DFT results

With LAK, we obtain for Sn₂PbTe₃ (P6₃22) a cell volume per atom of 36.5 Å³/atom.

Calculations on ScRhNiCu (F-43m) with LAK yield a calculated band-gap energy of 0.00 eV.

Calculations on Sc3SbS3 (Cm) with r2SCAN yield a crystallographic density Dx of 2.618 g/cm^3, a mean NN distance of 2.459 Å, a unit-cell edge length a of 14.27 Å, a length of lattice vector b of 4.275 Å, a cell length c of 7.467 Å and a cell angle beta (conventional cell) of 100.6 °.

Calculations on Cu₂Al₂Te₂SeS (P1) with PBEsol yield an electron effective mass of 0.13 m₀.